Simulation summary

Within DD-r2SCAN, a Tc<sub>Zr</sub> center in monoclinic ZrO<sub>2</sub> (net magnetization 2 μB (q = +1), 3 μB (q = 0)) (remark: the host also self-traps holes; such barriers missed their lab check, and real ones can be far lower) is found to have an activation barrier for capture of a hole at charge 0, Marcus model of 0.08 eV.
N on O's site next to a vacancy of O in monoclinic HfO2 (P21/c) (on the O site with 4 Hf neighbours at a mean 2.20 Å and the O site with 3 Hf neighbours at a mean 2.08 Å, net spin 0 μB at charge +1 and 1 μB at charge 0) was studied in r2SCAN (remark: such barriers missed their lab check, and real ones can be far lower), where its Marcus electron-capture barrier, q = +1 equals 0.01 eV.
Within DD-r2SCAN, the P<sub>Ge</sub>-V<sub>Si</sub> complex in zinc blende SiGe (chemically ordered alloy, total spin moment of 0 μ_B in the +1 charge state and 1 μ_B in the 0 charge state) (remark: the carrier changes its orbital on the way; such barriers missed their lab check, and real ones can be far lower) is found to have a Marcus electron-capture barrier, q = +1 of 2.20 eV, a ΔE<sub>b</sub> for hole capture, q = 0 (classical, from potential energy curves along the configuration coordinate) of 0.00 eV and an activation barrier for capture of a hole at charge 0, Marcus model of 0.00 eV.
An Ag<sub>Si</sub> center in alpha-quartz SiO<sub>2</sub> (P3<sub>2</sub>21, trigonal) (total spin moment of 1 μB in the -2 charge state and 0 μB in the -3 charge state, with a metastable structure in the -2 charge state) was studied in DD-r2SCAN (remark: an unsure charge correction; one vibration describes it poorly; other motions may carry the capture; such barriers missed their lab check, and real ones can be far lower), where its Marcus electron-capture barrier, q = -2 equals 0.20 eV.